DFT results

We ran r2SCAN with HSE06 band edges on the point defect Ge_P in chalcopyrite MgGeP2 (in the growth that favours it most) and found that its ΔEf(q = +2) with the Fermi energy at the VBM is 1.45 eV, its ΔEf(q = +1) with the Fermi energy at the VBM is 1.26 eV, its ΔEf(q = 0) with the Fermi energy at the VBM is 1.54 eV and its ΔEf(q = -1) with the Fermi energy at the VBM is 2.59 eV. We ran r2SCAN with HSE06 band edges on the point defect Mg_In in In3PO4 (P63) (in the growth that favours it most) and found that its ΔEf(q = +1) with the Fermi energy at the VBM is 1.33 eV, its ΔEf(q = 0) with the Fermi energy at the VBM is 2.01 eV and its ΔEf(q = -1) with the Fermi energy at the VBM is 2.83 eV. We ran r2SCAN with HSE06 band edges on S on N's site in wurtzite AlN (P63mc) (in the growth that favours it most) (remark: further charges may be stable) and found that its ΔEf(q = +1) with the Fermi energy at the VBM is -1.67 eV. When the point defect Se_O in monoclinic HfO2 (P21/c) (site 4e at 0.43 0.17 0.66, in the growth that favours it most) is calculated with r2SCAN with HSE06 band edges (remark: further charges may be stable), the ΔEf(q = -2) with the Fermi energy at the VBM is 14.30 eV.